With DFT (r2SCAN), we obtain for orthorhombic Hf3Mo2Pd in Cmmm a width of hyperbolic range of 0.00 eV and a mean interband ε2 from 800 to 2500 nm of 41.
Calculations on tetragonal SrPd4Ag2 in I4/mmm with DFT (r2SCAN) yield a width of hyperbolic range of 0.00 eV and a mean interband ε2 from 800 to 2500 nm of 31.
With r2SCAN+rVV10, we obtain for monoclinic La6AsP2S3 in C2/m a width of hyperbolic range of 0.00 eV and a mean interband ε2 from 800 to 2500 nm of 0.80.
With DFT (r2SCAN), we obtain for ScPdZn in I4mm a width of hyperbolic range of 0.00 eV and a mean interband ε2 from 800 to 2500 nm of 19.
With DFT (r2SCAN), we obtain for monoclinic Mg5Ag2Ga5 in C2/m a width of hyperbolic range of 0.00 eV and a mean interband ε2 from 800 to 2500 nm of 47.
With DFT (r2SCAN), we obtain for CaY2AgAu2Al3 in Amm2 a width of hyperbolic range of 0.00 eV and a mean interband ε2 from 800 to 2500 nm of 30.
With r2SCAN+rVV10, we obtain for orthorhombic Y3BiTe2 in Immm a width of hyperbolic range of 0.00 eV and a mean interband ε2 from 800 to 2500 nm of 2.1.
Calculations on LiEu2 in I4/mmm with DFT (r2SCAN) yield a width of hyperbolic range of 0.00 eV and a mean interband ε2 from 800 to 2500 nm of 24.
With DFT (r2SCAN), we obtain for tetragonal Pd2TaGa in P4/mmm a width of hyperbolic range of 0.00 eV and a mean interband ε2 from 800 to 2500 nm of 28.
With DFT (r2SCAN), we obtain for monoclinic Pt2AlSn in P21/m a width of hyperbolic range of 0.00 eV and a mean interband ε2 from 800 to 2500 nm of 27.
With DFT (r2SCAN), we obtain for tetragonal Ag3GeS4 in I-42m a width of hyperbolic range of 0.00 eV and a mean interband ε2 from 800 to 2500 nm of 6.2.
Calculations on hexagonal Y3Mg3Pt2Ag in P-62m with DFT (r2SCAN) yield a width of hyperbolic range of 0.00 eV and a mean interband ε2 from 800 to 2500 nm of 41.
With r2SCAN+U, we obtain for trigonal Sr3NiFe2O9 in P-3m1 a width of hyperbolic range of 0.00 eV and a mean interband ε2 from 800 to 2500 nm of 11.
Calculations on La2Au4Ga3Sb in P-4m2 with DFT (r2SCAN) yield a width of hyperbolic range of 0.00 eV and a mean interband ε2 from 800 to 2500 nm of 31.
With DFT (r2SCAN), we obtain for Sr2NiGa3 in Pmm2 a width of hyperbolic range of 0.53 eV and a mean interband ε2 from 800 to 2500 nm of 27.
With DFT (r2SCAN), we obtain for orthorhombic CaCuSn3 in Cmmm a width of hyperbolic range of 0.00 eV and a mean interband ε2 from 800 to 2500 nm of 34.
With DFT (r2SCAN), we obtain for hexagonal NiZn3 in P63/mmc a width of hyperbolic range of 0.00 eV and a mean interband ε2 from 800 to 2500 nm of 21.
Calculations on monoclinic Ca3MgNi2 in C2/m with r2SCAN+rVV10 yield a width of hyperbolic range of 0.00 eV and a mean interband ε2 from 800 to 2500 nm of 30.
Calculations on orthorhombic Zr5RuRh2 in Pbam with DFT (r2SCAN) yield a width of hyperbolic range of 0.00 eV and a mean interband ε2 from 800 to 2500 nm of 52.
With r2SCAN+rVV10, we obtain for La5PTe5 in C2/m a width of hyperbolic range of 0.00 eV and a mean interband ε2 from 800 to 2500 nm of 3.2.
Calculations on orthorhombic Hf2Co2Ga in Immm with DFT (r2SCAN) yield a width of hyperbolic range of 0.00 eV and a mean interband ε2 from 800 to 2500 nm of 38.
With DFT (r2SCAN), we obtain for tetragonal MgRhPt2 in P4/mmm a width of hyperbolic range of 0.00 eV and a mean interband ε2 from 800 to 2500 nm of 53.
Calculations on La6CuIn5 in Cmmm with DFT (r2SCAN) yield a width of hyperbolic range of 0.00 eV and a mean interband ε2 from 800 to 2500 nm of 35.
With DFT (r2SCAN), we obtain for orthorhombic Zn5GaAl2 in Pbam a width of hyperbolic range of 0.00 eV and a mean interband ε2 from 800 to 2500 nm of 26.
Calculations on hexagonal La3Mg3Ir2Pd in P-62m with DFT (r2SCAN) yield a width of hyperbolic range of 0.00 eV and a mean interband ε2 from 800 to 2500 nm of 46.
Calculations on RhPt4Zn5 in P4/mmm with DFT (r2SCAN) yield a width of hyperbolic range of 0.00 eV and a mean interband ε2 from 800 to 2500 nm of 31.
Calculations on orthorhombic Mg3Zr5 in Pmm2 with DFT (r2SCAN) yield a width of hyperbolic range of 0.00 eV and a mean interband ε2 from 800 to 2500 nm of 50.
Calculations on CaNiCu2 in R-3m with DFT (r2SCAN) yield a width of hyperbolic range of 0.02 eV and a mean interband ε2 from 800 to 2500 nm of 14.
Calculations on orthorhombic CaCo2Ga5 in Immm with DFT (r2SCAN) yield a width of hyperbolic range of 0.00 eV and a mean interband ε2 from 800 to 2500 nm of 36.
With DFT (r2SCAN), we obtain for orthorhombic SrAuGa2Sn in Imm2 a width of hyperbolic range of 0.00 eV and a mean interband ε2 from 800 to 2500 nm of 37.
Calculations on tetragonal NdPdSb2 in P4/nmm with DFT (r2SCAN) yield a width of hyperbolic range of 0.00 eV and a mean interband ε2 from 800 to 2500 nm of 37.
With DFT (r2SCAN), we obtain for orthorhombic ScMgRhIn3 in Pmma a width of hyperbolic range of 0.00 eV and a mean interband ε2 from 800 to 2500 nm of 34.